First-principles data

| Compound | Symmetry | System | Method | Remark | Result |
|---|---|---|---|---|---|
| Mg3HfCo8 | P3m1, #156 | - | GGA-PBEsol | - | a-axis lattice constant 4.752 Å; unit-cell edge length c 7.791 Å |
| Cs3RbAg2Bi2 | Pm, #6 | neutral Ar in an interstitial position, 32-atom host supercell, chemical potentials taken from the elemental phases | PET-OMat-S (machine-learned potential) | - | formation energy E_f 0.50 eV |
| Ga2SnTe (1 1 0) | I-42d, #122 | film 13.1 angstroms in thickness | HISS+SOC | doubtful: it includes the strain energy of another functional's geometry | surface energy per unit area 0.53 J/m² |
| YNi4Sb2 | P42/mnm | (100) surface, 7.4 Å film | HISS+SOC | - | density of states within about 0.2 eV of the Fermi energy 0.447 states/eV per atom |
| LaFeSi2 | Cmcm, #63 | Al replacing Si (5-fold site), 1 in every 16 substituted | r²SCAN | - | a-axis lattice constant 4.186 Å; cell length b 17.14 Å; unit-cell edge length c 4.055 Å; mean distance between the dopant and its 5 nearest neighbours 2.429 Å; volume change per atom 0.834 % |
| VPd3Au12 | P4/mmm | Co substituting for Pd (site 2 of 2), 1 in 6 | r²SCAN | - | substitution energy 0.90 eV |
| LaCuO3 | R-3c | Gd substituting for La, 1 in 8 | GGA-PBEsol | - | density of states within about 0.4 eV of the Fermi energy 0.265 states/eV per atom; spin polarization P close to the Fermi level -0.21 %; total magnetic moment per cell 6.973 μ_B; largest single-site spin moment (m_max) 6.881 μ_B |
| Mg2MnCl6 | C2/m, #12 | - | PBEsol+SOC | - | net magnetic moment μ 0.56 μ_B/atom |
| SiO2 | P6322 | Br substituting for O (site 1 of 2), 1 in 24 | GGA-PBEsol | - | substitution energy 5.46 eV |
| SrS2O6 | R3 | sheet, 4 layers | SevenNet-0+D3(BJ) (machine-learned potential) | - | cleavage energy 0.11 J/m² |
| Co5Pt2 | C2/m | (001) surface, 17.1 Å film | r²SCAN | - | net magnetic moment μ 1.48 μ_B/atom |
| Ta3Ti2V2C7 | R-3m, #166 | Ge replacing C (next to 3 Ta and 3 Ti), doped with 4.76% germanium | LDA | - | density of states within about 0.4 eV of the Fermi energy 0.376 states/eV per atom |